Calculated properties

| Formula | Space group | Functional | ΔHf [eV per atom] |
|---|---|---|---|
| Ti5Ru | P4/mmm | r²SCAN+SOC | -0.24 |
| Nb3Mo5 | Amm2 | AM05 | -0.09 |
| YInOSe2 | P4/nmm | SevenNet-l3i5 (machine-learned potential) | -1.75 |
| ZrV3C4 | Pmm2 | DFT-PBEsol | 0.05 |
| Mg3AgAl3Ge2 | P-62m | DFT-PBEsol | -0.17 |
| Au2SiS3 | Cmc21 | r²SCAN+D3(BJ) | -0.41 |
| ScZrRuCo | F-43m | DFT (LDA) | -0.53 |
| Au7Cu | Fmmm | DFT-HSE06 | -0.02 |
| CaAu4Sb2 | R-3m | PET-OMAD-S (machine-learned potential) | -0.28 |
| Ta4FeCo | I422 | SevenNet-0 (machine-learned potential) | -0.27 |
| Co4Mn3Fe | Im-3m | DFT-HSE06 | -0.14 |
| ZrSnTe | P4/nmm | AM05 | -0.75 |